Computed values

Calculations on the (100) surface of Ca2CrN3 (space group P-1) (14.1 Å film) with DFT-HSE06 yield a calculated energy gap of 1.85 eV.

With DFT-r2SCAN, we obtain for Al1 Ca6 Ga1(100) surface (space group I4/mmm) (13.1 Å film) (remark: doubtful) a density of electronic states g(E) within roughly 0.2 eV on either side of the Fermi level of 0.783 states/eV per atom.

Calculations on B1 Ba1 F5 (space group Pmn2₁) with PBEsol0 yield a calculated widest band gap in the vicinity of the Fermi level of 10.46 eV and a calculated electronic gap between occupied and empty levels of 10.46 eV.

Calculations on Al1 Ga1 Ni8 Sb2 Zr4 (space group C2/m) with DFT-PBEsol yield a volume per atom of 14.9 Å³/atom.

With DFT-r2SCAN, we obtain for Co1 Fe1 Ni5 Pd2 (space group Cm) a bulk elastic modulus of 201 GPa.

With DFT-HSE06, we obtain for the point defect Bi_Te (site 2 of 3) in a sheet of Hf2 S3 Ta1 Te3 (1 in 9) a density of electronic states g(E) within roughly 0.4 eV on either side of the Fermi level of 0.320 states/eV per atom.

With DFT-r2SCAN, we obtain for the point defect Al_In in In1 Na5 S4 (space group P2₁/m) (1 in 4) a unit-cell edge length a of 6.752 Å, a cell length b of 8.737 Å, a c-axis lattice parameter of 7.776 Å, a mean dopant-site bond length (CN = 4) of 2.289 Å and a relative variation of the volume per atom of -1.157 %.

With DFT-HSE06, we obtain for Ag1 Al1 Hg2 S4(100) surface (space group I4̄2m) (8.6 Å film) a calculated energy gap of 2.46 eV.

With v2-sregTM, we obtain for a thin film exposing the (110) face of Au1 Zn2 Zr1 (about 9 Å thick, with Cd for the outermost Zn) a density of electronic states g(E) within roughly 0.2 eV on either side of the Fermi level of 0.507 states/eV per atom.

Calculations on a thin film exposing the (110) face of Cu4 Pd1 Zn5 (about 8 Å thick, with Mg for the outermost Zn) with SG4 (remark: doubtful) yield a density of electronic states g(E) within roughly 0.2 eV on either side of the Fermi level of 0.388 states/eV per atom.

With rVV10, we obtain for the point defect Cl_S (site 6 of 6) in S3 Se1 Ta1 W1 (space group Pm) (1 in 12) a density of electronic states g(E) within roughly 0.4 eV on either side of the Fermi level of 0.410 states/eV per atom.

Calculations on Cs1 Te2 Ti1 (space group C2/c) with DFT-HSE06 yield a formation enthalpy of -1.10 eV per atom.

Calculations on the point defect Rhᵢ⁰ in Ca1 Mg8 Rh4 (space group C2/m) (26-atom cell) with DFT-r2SCAN yield a density of electronic states g(E) within roughly 0.4 eV on either side of the Fermi level of 0.490 states/eV per atom.

Calculations on Ag1 Au2 Pd3 Sn6 (space group C2/m) with PET-OMat-S (machine-learned potential) yield a frequency of the lowest Γ-point optical mode (negative values denote imaginary frequencies) of 36.75 cm⁻¹.

Calculations on Cs2 H6 Mn1 Na1 (space group P3̄m1) with DFT-PBEsol (remark: without LO-TO splitting) yield a highest phonon wavenumber at q = 0 (without LO–TO splitting) of 1568 cm⁻¹.

With DFT (LDA), we obtain for Zn substituting for Al in MgLa3Al2 (space group P4/mmm) (1 in 8) (remark: doubtful: it includes the strain energy of another functional's geometry) an energy of substitution of 0.08 eV.

Calculations on the point defect Ca_Ba (site 1 of 2) in Ba3 La1 Te4 (space group Cmmm) (1 in 12) with DFT-HSE06 yield an energy of substitution of 0.98 eV.

Calculations on Al2 Co1 Ir1 (space group P4/mmm) with SevenNet-0 (machine-learned potential) yield a formation enthalpy of -0.81 eV per atom.

Calculations on H6Cu3NiO6Cl2 (space group R-3m) with PBEsol+DMFT yield a maximum long-time d-shell magnetic moment in the paramagnetic phase of 1.867 Bohr magnetons and a maximum short-time (τ = 0) d-shell moment of 1.901 Bohr magnetons.

Calculations on Mg2 Sn5 (space group P4/mbm) with DFT-HSE06 (remark: doubtful) yield a density of electronic states g(E) within roughly 0.4 eV on either side of the Fermi level of 0.406 states/eV per atom.

Calculations on the point defect Cd_Mg in Cu1 Mg1 Y1 (space group C2/m) (1 in 12) with DFT-r2SCAN yield a density of electronic states g(E) within roughly 0.4 eV on either side of the Fermi level of 0.670 states/eV per atom.

Calculations on the point defect v_Sb⁰ in Sb2 Ti6 V1 (space group P6̄2m) (27-atom cell, from the pure elements) with r2SCAN+D3(BJ) yield an energy of formation of 3.88 eV.

Calculations on Ga1 Hf1 Ni1 (space group P6̄2m) with r2SCAN-L yield a density of electronic states g(E) within roughly 0.4 eV on either side of the Fermi level of 0.390 states/eV per atom.

With optB88-vdW, we obtain for the point defect Cd_Al (next to 2 As and 2 P) in Al2 As3 Ga2 P1 (space group Amm2) (1 in 8) (remark: doubtful: it includes the strain energy of another functional's geometry) an energy of substitution of 1.85 eV.